CCCHC(CF2)O* dissociating to CCCHC(CF)O* + F* on Al/Cu-terminated θ-CuAl2(101); harmonic transition-state theory on r2SCAN+rVV10//rev-vdW-DF2 (remark: the same calculation in rev-vdW-DF2 missed its lab check on barriers); log10 of the forward rate constant in s⁻¹ (200 °C): 9.3; log10 of the forward rate constant in s⁻¹ (300 °C): 9.8; log10 of the forward rate constant in s⁻¹ (400 °C): 10.1; log10 of the backward rate constant in s⁻¹ (300 °C, per site at unit coverages): -8.4
the reaction Hf(NH2)CpCl3* → HfCpCl3* + NH2* on Hf/N-terminated HfN(100); harmonic transition-state theory on rev-vdW-DF2 (remark: this method missed its lab check on barriers); log10 of the forward rate constant in s⁻¹ (200 °C): 1.6; log10 of the forward rate constant in s⁻¹ (300 °C): 3.5; log10 of the forward rate constant in s⁻¹ (400 °C): 4.8; log10 of the backward rate constant in s⁻¹ (300 °C, per site at unit coverages): 4.9
elementary step CH3CH(CH3)OH* → CH3CH(CH3)O* + H* on CH3-covered Ru(0001) with 5.9 preadsorbed CH3 per nm², surface cell area 1.02 nm²; harmonic transition-state theory on rev-vdW-DF2 (remark: this method missed its lab check on clean surfaces' barriers; may be too fast, as any rise to the separated fragments isn't counted); log10 of the forward rate constant in s⁻¹ (200 °C): 8.9; log10 of the forward rate constant in s⁻¹ (300 °C): 9.6; log10 of the forward rate constant in s⁻¹ (400 °C): 10.1
reaction Ni(iPr-dad)2* → Ni(CH3CH(CH3)NCHCHNC(CH3)CH3)(iPr-dad)* + H* on Ni/Si-terminated NiSi(111) precovered with 0.6 iPr-dad per nm², 1.54 nm² cell, iPr-dad: 1,4-diisopropyl-1,4-diazabutadiene; harmonic transition-state theory on r2SCAN+rVV10//rev-vdW-DF2 (remark: the same calculation in rev-vdW-DF2 missed its lab check on clean surfaces' barriers; the layer rearranges into a higher form than its reference, and a lower one may exist; may be too fast, as any rise to the separated fragments isn't counted); log10 of the forward rate constant in s⁻¹ (200 °C): 4.4; log10 of the forward rate constant in s⁻¹ (300 °C): 6.1; log10 of the forward rate constant in s⁻¹ (400 °C): 7.4
cyclo[C(CH3)(SiI)CHCHCHCH]* + * → cyclo[C(CH3)(Si)CHCHCHCH]* + I* on Si-terminated ZrSi2(021), Miller indices referred to axes with c < a < b; harmonic transition-state theory on r2SCAN+rVV10//rev-vdW-DF2 (remark: the same calculation in rev-vdW-DF2 missed its lab check on barriers); log10 of the forward rate constant in s⁻¹ (200 °C): 10.4; log10 of the forward rate constant in s⁻¹ (300 °C): 11.1; log10 of the forward rate constant in s⁻¹ (400 °C): 11.6; log10 of the backward rate constant in s⁻¹ (300 °C, per site at unit coverages): 0.4
reaction Sc(Me-amd)3* → Sc(Me-amd)2* + Me-amd* on Sc/Si-terminated ScSi(010) (axes c < a < b), Me-amd: N,N'-dimethylacetamidinate; harmonic transition-state theory on rev-vdW-DF2 (remark: this method missed its lab check on barriers; DFT didn't follow the whole path); log10 of the forward rate constant in s⁻¹ (200 °C): 3.3; log10 of the forward rate constant in s⁻¹ (300 °C): 4.8; log10 of the forward rate constant in s⁻¹ (400 °C): 5.9; log10 of the backward rate constant in s⁻¹ (300 °C, per site at unit coverages): -3.4; log10 of the reaction probability per collision from the gas (300 °C): 0.0
fragmentation of surface-bound RhCl(CO)$_2$ into surface-bound RhCl(CO) and CO on RhAl(110) with Al/Rh termination and a pre-existing Rh adlayer of 15.8 atoms nm⁻², lateral cell area: 1.01 nm²; harmonic transition-state theory on RPBE//rev-vdW-DF2 (remark: the surface itself rearranges; may be too fast, as any rise to the separated fragments isn't counted); log10 of the forward rate constant in s⁻¹ (200 °C): 10.7; log10 of the forward rate constant in s⁻¹ (300 °C): 11.1; log10 of the forward rate constant in s⁻¹ (400 °C): 11.4; log10 of the reaction probability per collision from the gas (300 °C): 0.0
the reaction acac* → CH3CCHC(CH3)O* + O* on Al/Cu-terminated η2-CuAl(001) (axes b < c < a), acac: acetylacetonate; harmonic transition-state theory on r2SCAN+rVV10//rev-vdW-DF2 (remark: the same calculation in rev-vdW-DF2 missed its lab check on barriers); log10 of the forward rate constant in s⁻¹ (200 °C): 6.4; log10 of the forward rate constant in s⁻¹ (300 °C): 7.3; log10 of the forward rate constant in s⁻¹ (400 °C): 7.9; log10 of the backward rate constant in s⁻¹ (300 °C, per site at unit coverages): 5.3
reaction Rh(MeCp)(chd)* → Rh(MeCp)* + chd* on Rh(111) precovered with 1.3 (MeCp) per nm², 1.57 nm² cell, chd: 1,3-cyclohexadiene; harmonic transition-state theory on r2SCAN+rVV10//rev-vdW-DF2 (remark: the same calculation in rev-vdW-DF2 missed its lab check on clean surfaces' barriers; the barrier may be too high, as the path starts above the reactants' lowest state; the energy of spin polarization is rev-vdW-DF2's; the saddle is mainly another motion than the bond's breaking; the slab's lower magnetic state isn't used; may be too fast, as any rise to the separated fragments isn't counted); log10 of the forward rate constant in s⁻¹ (200 °C): -1.7; log10 of the forward rate constant in s⁻¹ (300 °C): 0.7; log10 of the forward rate constant in s⁻¹ (400 °C): 2.4; log10 of the reaction probability per collision from the gas (300 °C, if the layer doesn't block it): -4.7
reaction of adsorbed Zn(C2H5)2 with adsorbed WCl5 to form adsorbed Zn(C2H5)2Cl and WCl4 on W(110); harmonic transition-state theory on r2SCAN+rVV10//rev-vdW-DF2 (remark: the same calculation in rev-vdW-DF2 missed its lab check on barriers; only an estimate, as no saddle converged); log10 of the forward rate constant in s⁻¹ (200 °C, per site at unit coverages): 3.2; log10 of the forward rate constant in s⁻¹ (300 °C, per site at unit coverages): 5.2; log10 of the forward rate constant in s⁻¹ (400 °C, per site at unit coverages): 6.4
elementary step CHCH2NH2* → CCH2NH2* + H* at the Co/Si-terminated (110) surface of CoSi2; harmonic transition-state theory on r2SCAN+rVV10//rev-vdW-DF2 (remark: the same calculation in rev-vdW-DF2 missed its lab check on barriers; a much lower path may exist); log10 of the forward rate constant in s⁻¹ (200 °C): -1.1; log10 of the forward rate constant in s⁻¹ (300 °C): 1.5; log10 of the forward rate constant in s⁻¹ (400 °C): 3.4; log10 of the backward rate constant in s⁻¹ (300 °C, per site at unit coverages): 5.7
loss of one H atom from adsorbed CH2CCH to the Ir(100) surface, leaving CHCCH* and H*; harmonic transition-state theory on RPBE//rev-vdW-DF2; log10 of the forward rate constant in s⁻¹ (200 °C): 1.0; log10 of the forward rate constant in s⁻¹ (300 °C): 3.1; log10 of the forward rate constant in s⁻¹ (400 °C): 4.7; log10 of the backward rate constant in s⁻¹ (300 °C, per site at unit coverages): 5.1
reaction H2* → 2 H* on Al/Ir-terminated IrAl(110) precovered with 3.9 Al per nm², surface cell area 1.02 nm²; harmonic transition-state theory on rev-vdW-DF2 (remark: this method missed its lab check on clean surfaces' barriers); log10 of the forward rate constant in s⁻¹ (200 °C): -1.6; log10 of the forward rate constant in s⁻¹ (300 °C): 0.3; log10 of the forward rate constant in s⁻¹ (400 °C): 1.7; log10 of the backward rate constant in s⁻¹ (300 °C, per site at unit coverages): -7.6; log10 of the reaction probability per collision from the gas (300 °C): -11.4
reaction AlH(dmap)* → Al(dmap)* + H* on Al-terminated NiAl(100), dmap: 1-dimethylamino-2-propoxide; harmonic transition-state theory on r2SCAN+rVV10//rev-vdW-DF2 (remark: the same calculation in rev-vdW-DF2 missed its lab check on barriers); log10 of the forward rate constant in s⁻¹ (200 °C): 8.8; log10 of the forward rate constant in s⁻¹ (300 °C): 9.6; log10 of the forward rate constant in s⁻¹ (400 °C): 10.2; log10 of the backward rate constant in s⁻¹ (300 °C, per site at unit coverages): 9.1
the reaction PF2* → PF* + F* on Al/Ru-terminated RuAl(110); harmonic transition-state theory on optB88-vdW//rev-vdW-DF2 (remark: the same calculation in rev-vdW-DF2 missed its lab check on barriers); log10 of the forward rate constant in s⁻¹ (200 °C): 10.2; log10 of the forward rate constant in s⁻¹ (300 °C): 10.6; log10 of the forward rate constant in s⁻¹ (400 °C): 10.9; log10 of the backward rate constant in s⁻¹ (300 °C, per site at unit coverages): 7.8
reaction SiH* → H* + Si* on Si-terminated Mo3Si(110) precovered with 4.4 Cl per nm², surface cell area 1.35 nm²; harmonic transition-state theory on optB88-vdW//rev-vdW-DF2 (remark: the same calculation in rev-vdW-DF2 missed its lab check on clean surfaces' barriers); log10 of the forward rate constant in s⁻¹ (200 °C): 8.9; log10 of the forward rate constant in s⁻¹ (300 °C): 9.7; log10 of the forward rate constant in s⁻¹ (400 °C): 10.2; log10 of the backward rate constant in s⁻¹ (300 °C, per site at unit coverages): 11.5
the reaction SiI2N(CH3)2* → SiIN(CH3)2* + I* on Mo/Si-terminated tetragonal MoSi2(110); harmonic transition-state theory on rev-vdW-DF2 (remark: this method missed its lab check on barriers; an adsorbate has partly split; no saddle was found on the path); log10 of the forward rate constant in s⁻¹ (200 °C): 12.5; log10 of the forward rate constant in s⁻¹ (300 °C): 12.6; log10 of the forward rate constant in s⁻¹ (400 °C): 12.5; log10 of the backward rate constant in s⁻¹ (300 °C, per site at unit coverages): 13.1
the reaction HCOOH* + Br* → HCOO* + HBr* on Mo(321) precovered with 6.3 Br per nm², 1.11 nm² cell; harmonic transition-state theory on RPBE//rev-vdW-DF2 (remark: the layer rearranges into a higher form than its reference, and a lower one may exist); log10 of the forward rate constant in s⁻¹ (200 °C, per site at unit coverages): -0.4; log10 of the forward rate constant in s⁻¹ (300 °C, per site at unit coverages): 2.0; log10 of the forward rate constant in s⁻¹ (400 °C, per site at unit coverages): 3.7; log10 of the backward rate constant in s⁻¹ (300 °C, per site at unit coverages): 1.9
reaction Pt(Cp)* → Pt(cyclo[CCHCHCHCH])* + H* on Pt(111); harmonic transition-state theory on RPBE//rev-vdW-DF2 (remark: the barrier may be too low, as DFT didn't follow the whole path); log10 of the forward rate constant in s⁻¹ (200 °C): -1.9; log10 of the forward rate constant in s⁻¹ (300 °C): 0.5; log10 of the forward rate constant in s⁻¹ (400 °C): 2.1
the reaction dmap* + HI* → Hdmap* + I* on Cu(111), Hdmap: 1-dimethylamino-2-propanol, dmap: 1-dimethylamino-2-propoxide; harmonic transition-state theory on rev-vdW-DF2 (remark: this method missed its lab check on barriers; a lower path, on which other bonds change too, may exist); log10 of the forward rate constant in s⁻¹ (200 °C, per site at unit coverages): 8.1; log10 of the forward rate constant in s⁻¹ (300 °C, per site at unit coverages): 8.8; log10 of the forward rate constant in s⁻¹ (400 °C, per site at unit coverages): 9.3; log10 of the backward rate constant in s⁻¹ (300 °C, per site at unit coverages): -1.5
loss of one H atom from adsorbed CH2NH2 to the surface, forming CHNH2* and H*, on Al-terminated Ni2Al3(10-11); harmonic transition-state theory on rev-vdW-DF2 (remark: this method missed its lab check on barriers); log10 of the forward rate constant in s⁻¹ (200 °C): -1.6; log10 of the forward rate constant in s⁻¹ (300 °C): 1.1; log10 of the forward rate constant in s⁻¹ (400 °C): 3.1; log10 of the backward rate constant in s⁻¹ (300 °C, per site at unit coverages): 3.4
the reaction Ti(CH3)(Cp)* → Ti(CH3)* + (Cp)* on Si/Ti-terminated Ti5Si3(0001); harmonic transition-state theory on RPBE//rev-vdW-DF2 (remark: the program warned about an electronic state; the saddle has no imaginary mode on a rigid slab); log10 of the forward rate constant in s⁻¹ (200 °C): 3.8; log10 of the forward rate constant in s⁻¹ (300 °C): 5.4; log10 of the forward rate constant in s⁻¹ (400 °C): 6.6; log10 of the backward rate constant in s⁻¹ (300 °C, per site at unit coverages): 6.5
the reaction AlClF* → AlF* + Cl* on Al-terminated D023-ZrAl3(110); harmonic transition-state theory on rev-vdW-DF2 (remark: this method missed its lab check on barriers); log10 of the forward rate constant in s⁻¹ (200 °C): 9.1; log10 of the forward rate constant in s⁻¹ (300 °C): 9.8; log10 of the forward rate constant in s⁻¹ (400 °C): 10.3; log10 of the backward rate constant in s⁻¹ (300 °C, per site at unit coverages): 11.4
reaction Ta(NH3)(Cp)* → Ta(NH2)(Cp)* + H* on N-terminated ε-TaN(10-11); harmonic transition-state theory on RPBE//rev-vdW-DF2 (remark: the barrier may be far too high, as the path may not begin at the reactant's lowest pose); log10 of the forward rate constant in s⁻¹ (200 °C): 11.4; log10 of the forward rate constant in s⁻¹ (300 °C): 11.9; log10 of the forward rate constant in s⁻¹ (400 °C): 12.3; log10 of the backward rate constant in s⁻¹ (300 °C, per site at unit coverages): -4.1